When a Si dangling bond (backed by two Si and one Ge) with added H near the interface of SiO2 on Si0.75Ge0.25(110) strained to Si (0.9 Å into the Si0.75Ge0.25 from interface 2) is calculated with HSE06 (remark: one site in one model), the net spin magnetic moment in charge state 0 is 0.00 Bohr magnetons.

We ran HSE06 on hydrogen interstitial close to the amorphous Al₂O₃/amorphous In₃GaZn₂O₈ interface (3.3 Å into the amorphous In3GaZn2O8 from interface 2, bonded to 1 O at charge +1, bonded to 1 In + 1 Zn at charge -1) (remark: one site in one model) and found that its net spin magnetic moment in charge state +1 is 0.00 Bohr magnetons, its distance from the H atom to its nearest bonded neighbor, O, in the +1 charge state is 0.962 Å and its IAO partial charge on H (charge state +1) is 0.37 e.